When a Si dangling bond (backed by three Si, a centre of the Pb family) with N in place of the Si near the interface of Si2N2O on Si(001) (0.9 Å into the Si from interface 1) is calculated with TASK (remark: one site in one model; shallow levels aren't counted; the defect moves or rebonds away from this site), the charge state of lowest formation energy with EF at the silicon valence band edge is 2 e and the thermodynamically stable charge state for EF at the Si CBM is -1 e.
We ran r2SCAN + defect scattering theory on an added Cu atom in cobalt disilicide in Fm-3m, No. 225 (occupying a Co site after displacing its Co atom) (remark: not checked against measurements; less reliable, as a host atom has left its site) and found that its specific residual resistivity (dilute limit) is 9.96 μΩ cm per at.%.
When the etch step *InF + F2(g) → *InF-F + F (on 1 P), where F is shared with In (F2 splitting its F-F bond; once the site has reacted with 1 F2) on bare InP(110) (1.47 nm² cell) is calculated with r2SCAN+rVV10 (remark: the saddle covers only a later part of the step), the q_Bader(In, reacting atom) at the TS is 1.29 e and the q_Bader(P, reacting atom) at the TS is 0.25 e.
We ran RPBE//r2SCAN+rVV10 on the reaction Al(C2H5)2* + F* + C2H6(g) → Al(C2H5)3* + HF(g) at a top Al atom (originally bonded to 5 F) on α-AlF3(11-20) (1.39 nm^2 surface supercell) (remark: not checked against measurements; a state may be metastable) and found that its ligand uptake energy (negative = exothermic) is 2.84 eV.
We ran r²SCAN on niobium mononitride in Fm-3m, No. 225 (under [211] uniaxial tensile stress) (remark: in r2SCAN the structure is unstable, or nearly so, even before it's strained) and found that its energy relative to the unstrained structure at 1% tensile strain is 0.7 meV/atom, its energy relative to the unstrained structure at 2.5% tensile strain is 4.6 meV/atom, its energy relative to the unstrained structure at 5% tensile strain is 18.8 meV/atom, its energy relative to the unstrained structure at 7.5% tensile strain is 40.8 meV/atom, its energy relative to the unstrained structure at 10% tensile strain is 67.9 meV/atom and its energy relative to the unstrained structure at 12.5% tensile strain is 97.3 meV/atom.
We ran a mean-field microkinetic model on rev-vdW-DF2 (worse than guessing on published processes) on thermal ALD of RhSi on Si-terminated MnP-type RhSi(011) (axes b < a < c) from [RhCl(CO)2]2, then SiH3CH3 (doses: 10 Pa for 2 s then 100 Pa for 10 s, with 5 s purges) (remark: this model missed its lab check; growth from the precursor alone may be false; the model has no sink for the precursor's carbon, so any that stays limits growth; some by-products' volatility is assumed; saturation is unsure, as dense layers rebuild the surface; no growth of RhSi, with solid C favoured; that may be false, as this functional puts deposition too far uphill) and found that its net Rh growth per cycle at 100 °C is 0.069 atoms/nm².
We ran HSE06 on O_i point defect near the interface of a-HfO2 on a-InGaZn4O7 (site in a-InGaZn4O7 at 4.0 Å from interface no. 2, bound to 1 O in the +2 state and to 4 Zn in the -2 state) (remark: one site in one model; a metastable level; this method missed its lab check; includes rebonding) and found that its energy of the vertical -1 → -2 charge transition level measured from the valence band edge of amorphous InGaZn4O7 is 3.08 eV, its lattice relaxation energy following the vertical -1 → -2 transition is 1.61 eV, its energy of the vertical -2 → -1 charge transition level measured from the valence band edge of amorphous InGaZn4O7 is 0.37 eV, its lattice relaxation energy following the vertical -2 → -1 transition is 1.10 eV and its offset ΔQ of the potential energy minima in the configuration coordinate diagram, -1/-2 is 11.7 amu^½ Å.
We ran HSE06 on r2SCAN geometries on an O atom (bonded to 4 In; 3.69 Å from the defect) at interstitial H (charge -1; as a hydroxyl; nearest metals Zn at 2.6 Å, In at 2.7 Å, In at 3.0 Å, In at 3.1 Å and In at 3.1 Å) in amorphous In-Ga-Zn oxide (In:Ga:Zn = 2:1:1) (remark: such values missed their lab check; a learned potential made the glass; metals trap two of the electrons, and in HSE06 such forms are almost never as stable as charge +1; includes a lasting rearrangement of the glass) and found that its C_Q(¹⁷O) is -2.51 MHz.
We ran r2SCAN+rVV10//rev-vdW-DF2 on the reaction Ti(N(CH3)2)2Cl2* → Ti(N(CH3)2)Cl2* + N(CH3)2* on Al-terminated γ-TiAl(110) precovered with 3.7 N(CH3)2 per nm² (cell cross-section 1.37 nm^2) (remark: the same calculation in rev-vdW-DF2 missed its lab check on clean surfaces' barriers; the layer rearranges into a higher form than its reference, and a lower one may exist; the slab's lower magnetic state isn't used) and found that its barrier height from the adsorbed reactant to the transition state is 2.29 eV and its Ea,app (from the gas-phase reactant) is 1.65 eV.
We ran optB86b-vdW on r2SCAN geometries on vacancy-assisted Au migration in platinum dialuminide in Fm-3m, No. 225 (replacing aluminum, with an aluminum-site vacancy as its partner) (remark: not checked against measurements) and found that its solute–vacancy binding energy (positive = attractive) is 0.03 eV.
When the Ga_Sn defect in rutile stannic oxide (direction-averaged, q = +1, n_def = 1e20 cm⁻³, carrier-phonon scattering not included) is calculated with r2SCAN + T-matrix and Boltzmann transport (remark: this method missed its lab check on dopants that give free carriers; the defect's scattering is probably a little low), the 300 K lattice thermal conductivity with phonon MFPs boundary-limited to 20 nm is 9.70 W/m-K, the 300 K lattice thermal conductivity with phonon MFPs boundary-limited to 100 nm is 16.4 W/m-K and the 300 K lattice thermal conductivity with phonon MFPs boundary-limited to 1000 nm is 24.3 W/m-K.
We ran r2SCAN+rVV10 on the reaction Ge-Se + HF → Ge-F + H-Se of one molecule with one Ge-Se bond in non-crystalline GeSe (breaking one 2.55 Å bond, chosen for its low saddle-point energy, between an attacked Ge with 2 Se ligands and a leaving Se linking 2 Ge at an angle of 107°) (remark: a learned potential made the glass; the attacked bond doesn't fully break) and found that its ZPE of the transition state minus that of the free gas and the empty glass is -0.07 eV and its zero-point vibrational energy correction to the reaction energy (isolated molecule and bare glass as reactants) is -0.01 eV.